Crystal & Space group & System & Theory & Remark & Result & lab value \\
\hline
wurtzite gallium nitride & - & H_i-Sn_Ga, energetically preferred configuration in each charge state & DD-r2SCAN & the pair may not be bound; not checked against measurements & trap level E_t − E_v (2+/0) 2.30 eV; pressure coefficient of the (+2/0) charge transition level with respect to the valence band edge -5 meV/GPa; pressure derivative of the (+2/0) level depth below the conduction-band minimum 43 meV/GPa & - \\
triclinic Ge4Se3S & No. 2 & point defect Si_Se, ordered compound, not a random alloy, Wyckoff site 2i, 3 × Ge at d_avg = 2.57 Å & G0W0@r2SCAN + r2SCAN+rVV10 relaxation energies & not converged with the cell's size; not checked against measurements & trap level E_t − E_v (0/2−) 0.64 eV & - \\
baddeleyite-type hafnium oxide & - & H_i-In_Hf, net spin moment: 1 μB for charge +1, 0 μB for charge 0 & HSE06 & the host itself traps this carrier about as well & trap level E_t − E_v (+/0) 0.40 eV; trap depth E_c − E_t (+/0) 5.32 eV & - \\
zinc-blende aluminum phosphide & - & point defect Cu_Al & DD-RSH-CAM & less sure for a partly filled d or f shell; this method missed its lab check & trap level E_t − E_v (0/−) 0.63 eV; trap depth E_c − E_t (0/−) 1.86 eV; trap level E_t − E_v (−/2−) 1.96 eV; trap depth E_c − E_t (−/2−) 0.53 eV & - \\
cubic gallium arsenide & - & point defect Mo_Ga, energetically preferred configuration in each charge state & HSE06 & the spin is unsure & trap level E_t − E_v (0/−) 1.24 eV; pressure coefficient of the (0/-1) charge transition level with respect to the valence band edge -3 meV/GPa; pressure derivative of the (0/-1) level depth below the conduction-band minimum 120 meV/GPa & GaAs (F-43m): defect level below the conduction band 0.806 eV (for Mo, acceptor, substitutional, Ga site uncertain, luminescence) \\
β-silicon nitride & - & Hf_Si-B_Si, energetically preferred configuration in each charge state & r2SCAN & not checked against measurements & trap level E_t − E_v (0/−) 0.42 eV; pressure coefficient of the (0/-1) charge transition level with respect to the valence band edge 4 meV/GPa; pressure derivative of the (0/-1) level depth below the conduction-band minimum 11 meV/GPa & - \\
cubic AlGa3P4 & No. 215 & point defect Cd_Ga, atomically ordered alloy & r2SCAN with HSE06 band edges & may be too deep; only probably shallow; this method missed its lab check & trap level E_t − E_v (0/−) 0.18 eV; trap depth E_c − E_t (0/−) 2.11 eV & - \\
4H-silicon carbide & No. 186 & V_C-Al_Si, on the hexagonal site of Si and the quasi-cubic site of C, magnetic moment 0 μB at charge -1 and 1 μB at charge -2, metastable configuration at charge -1 & HISS & the spin is unsure; this method missed its lab check & trap level E_t − E_v (−/2−) 3.41 eV; trap depth E_c − E_t (−/2−) 0.27 eV & - \\
diamond-cubic germanium & - & S_Ge-Al_Ge, net spin moment: 0 μB for charge +1, 1 μB for charge 0 & r2SCAN & depends on the cell's size; this method missed its lab check & trap level E_t − E_v (+/0) 0.27 eV; trap depth E_c − E_t (+/0) 0.17 eV & - \\
cubic BAs & F-43m & interstitial Mn & HSE06 & a lower state may be missing; less sure for a partly filled d or f shell; this method missed its lab check & trap level E_t − E_v (+/0) 1.03 eV; trap depth E_c − E_t (+/0) 0.80 eV & - \\
cubic Zn3MgSe4 & No. 215 & point defect N_i, atomically ordered alloy & G0W0@r2SCAN + r2SCAN relaxation energies & a lower state may be missing; the host's gap may be too narrow; not converged with the cell's size; not checked against measurements & trap level E_t − E_v (0/−) 2.04 eV & - \\
MgZn7Se8 & F-43m & As on Se's site, an ordered alloy, on the 16e site with 4 Zn neighbours at a mean 2.47 Å & G0W0@r2SCAN + r2SCAN relaxation energies & the host's gap may be too narrow; not converged with the cell's size; not checked against measurements & trap level E_t − E_v (+/0) 0.50 eV; trap level E_t − E_v (0/−) 0.80 eV & - \\
wurtzite AlN & P63mc & W on Al's site, net spin 4 μB at charge -1 and 5 μB at charge -2 & DD-r2SCAN & - & trap level E_t − E_v (−/2−) 5.71 eV; trap depth E_c − E_t (−/2−) 0.94 eV & - \\
monoclinic zirconia & - & point defect Tc_Zr, net spin moment: 1 μB for charge -4, 0 μB for charge -5 & DD-r2SCAN & one charge is never the lowest (negative U) & trap level E_t − E_v (4−/5−) 5.31 eV; trap depth E_c − E_t (4−/5−) 0.70 eV & - \\
diamond cubic silicon & No. 227 & Fe_i-Al_Si, net spin moment: 4 μB for charge +1, 3 μB for charge 0 & HSE06 & - & trap level E_t − E_v (+/0) 0.18 eV; trap depth E_c − E_t (+/0) 0.96 eV & - \\
1T-hafnium disulfide & No. 164 & point defect K_Hf & r2SCAN+rVV10 with HSE06 band edges & - & trap level E_t − E_v (+/−) 0.60 eV; trap depth E_c − E_t (+/−) 1.26 eV & - \\
Si2CN4 & Aea2 & W on Si's site & DD-RSH-CAM & spin-orbit coupling matters here, and is left out; less sure for a partly filled d or f shell & trap level E_t − E_v (2+/+) 2.01 eV; trap depth E_c − E_t (2+/+) 5.45 eV; trap level E_t − E_v (+/0) 3.31 eV; trap depth E_c − E_t (+/0) 4.14 eV & - \\
diamond (carbon) & - & point defect Mo_C, energetically preferred configuration in each charge state & DD-r2SCAN & - & trap level E_t − E_v (0/−) 4.27 eV; pressure coefficient of the (0/-1) charge transition level with respect to the valence band edge 1 meV/GPa; pressure derivative of the (0/-1) level depth below the conduction-band minimum 4 meV/GPa & - \\
rutile germanium dioxide & - & point defect Hg_Ge, net spin moment: 1 μB for charge -1, 0 μB for charge -2 & DD-r2SCAN & - & trap level E_t − E_v (−/2−) 2.93 eV; trap depth E_c − E_t (−/2−) 2.07 eV & - \\
zinc-blende ZnS & No. 216 & point defect Au_Zn, energetically preferred configuration in each charge state & DD-r2SCAN & the spin is unsure; not checked against measurements & trap level E_t − E_v (+/0) 0.44 eV; pressure coefficient of the (+1/0) charge transition level with respect to the valence band edge -12 meV/GPa; pressure derivative of the (+1/0) level depth below the conduction-band minimum 74 meV/GPa & - \\
bixbyite indium oxide & No. 206 & V_O-Ti_In, 6-fold O-coordinated In site, mean distance 2.19 Å, total magnetic moment 1 μB for q = +2 and 0 μB for q = +1, metastable configuration for q = +1 & HSE06 & a lower state was found; one charge is never the lowest (negative U); the pair isn't bound at some charges & trap level E_t − E_v (2+/+) 2.53 eV; trap depth E_c − E_t (2+/+) 0.08 eV & - \\
bixbyite yttrium oxide & - & H_i-Ca_Y, energetically preferred configuration in each charge state & DD-r2SCAN & its two charges lie on unlike sites or axes; not checked against measurements & trap level E_t − E_v (+/0) 1.09 eV; pressure coefficient of the (+1/0) charge transition level with respect to the valence band edge -13 meV/GPa; pressure derivative of the (+1/0) level depth below the conduction-band minimum 42 meV/GPa & - \\
tetragonal rutile tin dioxide & - & point defect Ir_Sn, energetically preferred configuration in each charge state & r2SCAN & not checked against measurements & trap level E_t − E_v (+/0) 1.13 eV; pressure coefficient of the (+1/0) charge transition level with respect to the valence band edge 8 meV/GPa; pressure derivative of the (+1/0) level depth below the conduction-band minimum 46 meV/GPa & - \\
adjacent Nb_Mo–O_Se complex in free-standing monolayer 2H-MoSe2 & - & - & r2SCAN+rVV10 with spin–orbit coupling & such values missed their lab check & trap level E_t − E_v (+/0) -0.33 eV; trap depth E_c − E_t (+/0) 1.79 eV; (+1/0) charge transition level relative to the vacuum level -5.81 eV; trap level E_t − E_v (0/−) 0.44 eV; trap depth E_c − E_t (0/−) 1.03 eV; (0/-1) charge transition level relative to the vacuum level -5.04 eV & - \\
cubic indium phosphide & No. 216 & V_In-Se_P, energetically preferred configuration in each charge state & HSE06 & the spin is unsure & trap level E_t − E_v (0/−) 0.43 eV; pressure coefficient of the (0/-1) charge transition level with respect to the valence band edge -43 meV/GPa; pressure derivative of the (0/-1) level depth below the conduction-band minimum 131 meV/GPa & - \\
Mg3CdTe4 & P-43m & interstitial C, an ordered alloy & DD-RSH-CAM & a lower state may be missing; spin-orbit coupling matters here, and is left out; this method missed its lab check & trap level E_t − E_v (−/2−) 2.92 eV; trap depth E_c − E_t (−/2−) 0.44 eV & - \\
single interstitial Ru atom in a-TiSi2O6 & - & lowest-energy site per supercell, averaged over supercells & r2SCAN & not checked against measurements; a learned potential made the glass & trap level E_t − E_v (3+/2+) 0.82 eV; trap level E_t − E_v (0/−) 3.73 eV & - \\
CH on S's site in free-standing monolayer GaS & - & - & r2SCAN+rVV10 & such values missed their lab check & trap level E_t − E_v (+/0) 0.13 eV; trap depth E_c − E_t (+/0) 2.67 eV; (+1/0) charge transition level relative to the vacuum level -6.36 eV; trap level E_t − E_v (0/−) 0.68 eV; trap depth E_c − E_t (0/−) 2.12 eV; (0/-1) charge transition level relative to the vacuum level -5.81 eV & - \\
boron interstitial embedded in the layer of an unsupported 1T-PtSe2 monolayer & - & - & rev-vdW-DF2 & such values missed their lab check & trap level E_t − E_v (+/0) 0.20 eV; trap depth E_c − E_t (+/0) 1.10 eV; (+1/0) charge transition level relative to the vacuum level -5.66 eV; trap level E_t − E_v (0/−) 1.11 eV; trap depth E_c − E_t (0/−) 0.19 eV; (0/-1) charge transition level relative to the vacuum level -4.75 eV & - \\
HZO & No. 4 & point defect Pd_i, atomically ordered alloy & DD-RSH-CAM & a lower state may be missing; less sure for a partly filled d or f shell; a charge may not be stable; the guest may have taken a host atom's site; this method missed its lab check & trap level E_t − E_v (2−/3−) 5.84 eV; trap depth E_c − E_t (2−/3−) 0.88 eV & - \\
cubic Al3InP4 & No. 215 & point defect W_In, atomically ordered alloy & DD-RSH-CAM & spin-orbit coupling matters here, and is left out; less sure for a partly filled d or f shell & trap level E_t − E_v (+/0) 1.60 eV; trap depth E_c − E_t (+/0) 0.95 eV; trap level E_t − E_v (0/−) 2.13 eV; trap depth E_c − E_t (0/−) 0.41 eV & - \\
wurtzite zinc oxide & No. 186 & V_Zn-S_O, energetically preferred configuration in each charge state & HSE06 & not checked against measurements & trap level E_t − E_v (0/2−) 1.71 eV; pressure coefficient of the (0/-2) charge transition level with respect to the valence band edge 10 meV/GPa; pressure derivative of the (0/-2) level depth below the conduction-band minimum 7 meV/GPa & - \\